DFT results

BaMg3Ga2 in C2/m / r²SCAN / Im ε_inter at ħω = 3 eV: 14 / Im ε_inter at ħω = 5 eV: 3.1